DFT results

Formula & Space group & Case & Method & Remark & Result & expt. \\
\hline
Mg2Hg2ZnS5 & #160 & -2.25% biaxial strain in the (11-20) plane, other dimensions held & r2SCAN & - & calculated smallest direct gap 0.962 eV & - \\
ordered Sc0.5Al0.5N & #166 & -1.6% uniaxial strain along [11-20] & r2SCANh & - & calculated smallest direct gap 3.735 eV & - \\
zinc-blende ZnS & - & - & PBEsol+U+D3(BJ)-ATM & - & calculated smallest direct gap 2.377 eV & band gap 3.8 eV (sphalerite, p-type) \\
Cs2H2FBr3 & #42 & - & ωB97X & - & calculated smallest direct gap 9.216 eV & - \\
CaAl2Te2Se2 & #30 & on the lattice of SrAl2Te2Se2 & HSE06 & - & calculated smallest direct gap 2.819 eV & - \\
BeZn4STe4 & #82 & - & r2SCAN+D3(BJ) & - & calculated smallest direct gap 2.365 eV & - \\
Cs2Li4Br5Cl & #121 & - & HSE06 & - & calculated smallest direct gap 5.888 eV & - \\
pyrite-type PtP2 & Pa-3 & - & rSCAN & - & calculated smallest direct gap 1.726 eV & - \\
ordered Sn0.8Ge0.2Te & #79 & - & r2SCAN & - & calculated smallest direct gap 0.660 eV & - \\
perovskite potassium magnesium trifluoride & - & +2.25% shear strain between [001] and [110] & OFR2 & - & calculated smallest direct gap 7.748 eV & - \\
Cs2SrPb2Se4 & C2/m & - & r2SCAN & - & calculated smallest direct gap 1.462 eV & - \\
ScAl2N3 & #119 & at 10 GPa & DD-r2SCANH & - & calculated smallest direct gap 4.183 eV & - \\
Rb2NaRhI4Br2 & C2/m & at 4 GPa & HSE06 & - & calculated smallest direct gap 2.114 eV & - \\
ordered Ga0.5Al0.5N & #123 & at 12 GPa & LMBJ & - & calculated smallest direct gap 4.261 eV & - \\
ordered Mg0.25Cd0.75Te & #38 & - & HSE06 & - & calculated smallest direct gap 1.855 eV & - \\
Cs2SrCdBi2 & #115 & - & HSE06 & - & calculated smallest direct gap 0.733 eV; direction-averaged hole mass m_h (harmonic mean) 0.532 m0; arithmetic mean of the Voigt and Reuss shear moduli 8.55 GPa; VRH-averaged elastic modulus E 21.69 GPa; second-order elastic constant C11 32.09 GPa; second-order elastic constant C12 9.87 GPa & - \\
AlTe & R3m & at 8 GPa & r2SCANh & - & calculated smallest direct gap 3.010 eV & - \\
Rb2PdF3I & #38 & - & LC-ωPBE & - & calculated smallest direct gap 7.236 eV & - \\
RbLiZrF6 & #149 & - & r2SCAN+rVV10 & - & calculated smallest direct gap 7.855 eV & - \\
orthorhombic lead dibromide & - & - & PBEsol & - & calculated smallest direct gap 3.165 eV & band gap 4.23 eV (from exciton spectrum) \\
BeZnTe2 & #156 & - & WC & - & calculated smallest direct gap 1.748 eV & - \\
Mg2Zn2S3Te & #156 & at 2 GPa & LDA & doubtful: the gap is so narrow that the bands may be crossed or inverted & calculated smallest direct gap 0.018 eV & - \\
Sn2HfGeN4 & #8 & +1% uniaxial strain along [010] & HSE06 & - & calculated smallest direct gap 2.295 eV & - \\
zinc-blende beryllium sulphide & - & +2% uniaxial strain along [001], other dimensions held & M06-SX & - & calculated smallest direct gap 7.090 eV; energy relative to the unstrained structure 2.733 meV/atom; σ_uniaxial (tensile > 0) 3.302 GPa & - \\